DFT results

| Crystal | System | Theory | d(H–F) at the TS (bond formed) [angstrom] | d(W–O) at the TS (bond formed) [angstrom] | Transition-state interatomic distance of the O–H bond broken in the reaction [angstrom] | Transition-state interatomic distance of the W–F bond broken in the reaction [angstrom] | Lower limit of the transition-state imaginary frequency [cm-1] |
|---|---|---|---|---|---|---|---|
| GaAs(110) with adsorbed OH (one per top Ga) and H (one per top As) | reaction O-H* + WF6 → O-WF5* + HF (first ligand exchange), 1.35 nm² surface cell | r2SCAN+rVV10 | 1.09 | 1.92 | 1.32 | 2.16 | 726 |